Computed values

When a (010)-oriented surface of monoclinic magnesium gallium germanide (Mg$_{2}$GaGe) [P2$_{1}$/m] (6.0 Å thick) is calculated with PET-MAD-S 1.6 (machine-learned potential), the surface energy is 0.8 J m⁻². When a neutral vanadium vacancy defect ($\mathrm{Va_{V}}$) (site 3 of 3) in triclinic titanium niobium vanadium nitride (TiNb$_{2}$V$_{3}$N$_{6}$) [P1] (36-atom supercell, referenced to the pure elements) is calculated with MS1 (remark: doubtful: it includes the strain energy of another functional's geometry), the E$_{f}$ is -0.2 eV. When the (010) surface of Cs6AlSb3 [P21/m] (6.4 Å film) is calculated with HSE12s, the ionization potential is 1.8 eV. When tungsten-site aluminum (AlW) (next to 6 Se) in orthorhombic NbW$_{3}$S$_{2}$Se$_{6}$ [Imm2] (1 out of 6) is calculated with rVV10, the substitution energy is 2.2 eV. We ran SG4 on a (11$\bar{2}$0)-oriented surface of trigonal ordered TaW$_{0.5}$Mo$_{0.5}$C$_{2}$ [P3m1] (7.4 Å thick) and found that its calculated VBM–CBM gap is 0.0 eV. We ran r2SCAN meta-GGA on a (010)-oriented surface of orthorhombic zirconium molybdenum nitride (ZrMoN$_{2}$) [Pnma] (4.5 Å thick) and found that its mean NN distance is 2.032 Å, its extent of the slab's atomic coordinates along the surface normal is 3.031 Å and its closest atom–atom distance is 1.986 Å. We ran DFT (PBEsol) on a (010)-oriented surface of monoclinic lithium lead oxide (Li$_{2}$PbO$_{3}$) [C2/c] (9.3 Å thick) and found that its ionization potential is 5.4 eV. When tantalum-site bismuth (BiTa) in cubic barium tantalum oxide (Ba$_{3}$Ta$_{4}$O$_{12}$) [Im$\bar{3}$m] (1 out of 8) is calculated with MACE-MPA-0 (machine-learned potential), the substitution energy is 4.0 eV. We ran DFT (PBEsol) on tetragonal Pt$_{3}$Ni$_{5}$ intermetallic [P4/mmm] (remark: without LO-TO splitting) and found that its highest phonon wavenumber at q = 0 (without LO–TO splitting) is 265 cm^-1. We ran r2SCAN meta-GGA on a neutral ruthenium-on-iridium antisite (RuIr) in rhombohedral ruthenium iridium oxide (RuIr$_{3}$O$_{8}$) [R$\bar{3}$] (24-site supercell) and found that its average DOS within approximately ±0.4 eV of the Fermi level is 0.581 states/eV per atom. When a (010)-oriented surface of monoclinic ordered CdS$_{0.25}$Se$_{0.75}$ [C2/m] (7.9 Å thick) is calculated with HSE12s (remark: doubtful: this k-mesh is coarse for a metal), the ionization potential is 5.6 eV. We ran r2SCAN meta-GGA on tetragonal tantalum niobium silicide (TaNb$_{4}$Si$_{3}$) [I4/mcm] and found that its unit-cell edge length a is 10.02 Å, its cell parameter along the c axis is 5.092 Å, its density is 8.272 g/cc, its mean NN distance is 2.626 Å and its closest atom–atom distance is 2.546 Å. When tetragonal LaCoGeN [P4/nmm] is calculated with DFT (PBEsol), the elastic stiffness c33 is 270.9 GPa, the elastic stiffness c44 is 73.61 GPa, the Poisson's ratio (Voigt–Reuss–Hill average) is 0.296, the longitudinal acoustic velocity (polycrystalline average) is 5.597 km/s, the transverse elastic wave velocity in the polycrystal is 3.012 km/s and the Θ$_{D}$ (elastic) is 401.5 K. When monoclinic ordered Sc$_{0.25}$Ga$_{0.125}$Al$_{0.625}$N [Cm] is calculated with mBEEF, the calculated largest gap near E$_{F}$ is 4.041 eV and the calculated HOMO-LUMO gap is 4.041 eV. When a (001)-oriented surface of tetragonal strontium zinc chloride (SrZnCl$_{4}$) [I4$_{1}$/a] (3.6 Å thick) is calculated with r2SCAN meta-GGA, the surface energy is 0.2 J m⁻². We ran r2SCAN meta-GGA on the (100) surface of TiIrAl2 [I-4m2] (5.8 Å film) and found that its average DOS within approximately ±0.2 eV of the Fermi level is 0.632 states/eV per atom. When a (010)-oriented surface of orthorhombic Cd$_{3}$S$_{2}$Te [Imm2] (19.3 Å thick) is calculated with r2SCAN meta-GGA, the surface energy is 0.5 J m⁻². We ran r2SCAN meta-GGA on tetragonal barium indium phosphide (BaInP) [P4/nmm] and found that its formation energy from the elements is -0.9 eV per atom. We ran DFT-LDA on trigonal ordered NbTe$_{1.75}$S$_{0.25}$ [P3m1] (remark: doubtful: it includes the strain energy of another functional's geometry) and found that its formation energy from the elements is -0.5 eV per atom. We ran r2SCAN meta-GGA on tetragonal MgPd$_{4}$Zn$_{2}$Ga intermetallic [P4/mmm] and found that its unit-cell edge length a is 4.073 Å and its cell parameter along the c axis is 6.968 Å. We ran r2SCAN meta-GGA on tetragonal Ge$_{13}$C [I$\bar{4}$m2] and found that its unit-cell edge length a is 3.904 Å and its cell parameter along the c axis is 38.78 Å. When tetragonal Ru$_{2}$NiAl$_{2}$ intermetallic [I4mm] is calculated with PET-OMat-S (machine-learned potential), the volume is 13 Å^3/atom. When a neutral V vacancy in VHf2TaC4 [R-3m] (32-atom cell, from the pure elements) is calculated with AM05 (remark: doubtful: it includes the strain energy of another functional's geometry), the E$_{f}$ is 6.9 eV. When YAgSSe [R-3m] is calculated with r2SCAN meta-GGA, the formation energy from the elements is -1.5 eV per atom. When V substituting for Ge in Tl2GeSe3 [P-1] (1 in 6) is calculated with r²SCAN+rVV10 (remark: doubtful: it includes the strain energy of another functional's geometry), the substitution energy is -1.2 eV. When a (010)-oriented surface of monoclinic magnesium scandium selenide (MgSc$_{5}$Se$_{6}$) [C2/m] (11.5 Å thick) is calculated with DFT (PBEsol), the average DOS within approximately ±0.2 eV of the Fermi level is 0.582 states/eV per atom. We ran r2SCAN meta-GGA on hexagonal YHf$_{2}$Zn$_{6}$ intermetallic [P6/mmm] and found that its unit-cell edge length a is 7.491 Å and its cell parameter along the c axis is 3.222 Å. We ran HSE06 hybrid DFT on copper-site gold (AuCu) in a sheet of copper tin chloride (Cu$_{2}$SnCl$_{6}$) (1 out of 8) and found that its ionization potential is 7.0 eV. We ran r2SCAN meta-GGA on a (100)-oriented surface of tetragonal MgSc$_{2}$Pt$_{2}$ intermetallic [P4/mbm] (11.2 Å thick) and found that its mean NN distance is 2.710 Å, its extent of the slab's atomic coordinates along the surface normal is 9.745 Å and its closest atom–atom distance is 2.659 Å. When nitrogen-site silicon (SiN) in orthorhombic CsC$_{2}$N$_{2}$I$_{3}$ [Pmmn] (1 out of 8) is calculated with r²SCAN+D4 (remark: doubtful: the cell isn't fully relaxed), the total spin moment m$_{s}$ of the cell is 1 μB and the maximum site-projected spin moment is 0.279 μB. We ran HSE06 hybrid DFT on selenium-site nitrogen (NSe) (site 5 of 7) in monoclinic W$_{3}$ReSSe$_{7}$ [Pm] (7.14% N substitution) (remark: doubtful) and found that its total spin moment m$_{s}$ of the cell is 0.556 μB. We ran r2SCAN meta-GGA on rhombohedral scandium sulfide (Sc$_{3}$S$_{2}$) [R$\bar{3}$m] and found that its average DOS within approximately ±0.2 eV of the Fermi level is 0.854 states/eV per atom.